URh2Ge2 (I4/mmm): calculated and measured properties

Lattice constant c: calculated: PBEsol 10.34 Å | expt.: 9.771 Å (ThCr2Si2 type, polycrystal)
Lattice constant a: calculated: PBEsol 4.033 Å | expt.: 4.155 Å (ThCr2Si2 type, polycrystal)